{"compound": "amorphous Al48Zr31La21 oxynitride with 13% N", "method": "r2SCAN+rVV10", "remark": "a learned potential made the glass; this method failed its lab check; its conductivities tend to be low", "vibrational thermal conductivity at 600 K in the Allen–Feldman model [W/m-K]": 1.08}
{"compound": "a-Al0.4O0.6", "system": "Gd_Al, site-averaged", "method": "DFT-r2SCAN", "remark": "the same calculation in HSE06 failed its lab check; a learned potential made the glass", "(+/0) charge transition level above the VBM [eV]": 0.15, "(0/−) charge transition level above the VBM [eV]": 4.54}